Calculated properties

When the (B_Ga + Cd_Ga) complex in wurtzite GaN (charge 0, spin 1/2, about C1 symmetry, nucleus: Ga with 4 N at 1.93 to 2.00 Å, 4.39 Å from the atom with the most spin) is calculated with r2SCAN on HSE06 geometries, the ⁶⁹Ga nuclear quadrupole coupling eQV_zz/h is 9.83 MHz and the spin-up minus spin-down electron count in the atom's Voronoi cell is 0.010 electrons. We ran DD-PBE0 on HSE06 geometries on the (Zn_Ga + Zn_Ga) complex in β-Ga2O3 [C2/m, No. 12] (charge -1, spin 1/2, on the Ga site with 4 O at a mean 1.84 Å and the Ga site with 4 O at a mean 1.84 Å, about Cs symmetry, nucleus: Ga with 6 O at 1.95 to 2.02 Å, 3.46 Å from the atom with the most spin) and found that its ⁶⁹Ga nuclear quadrupole coupling eQV_zz/h is -12.1 MHz and its spin-up minus spin-down electron count in the atom's Voronoi cell is -0.001 electrons.